| compound | space group | theory | theoretical bandgap [eV] |
|---|---|---|---|
| BrClCu2 | P-4m2, tetragonal | PBE+SOC | 1.04 |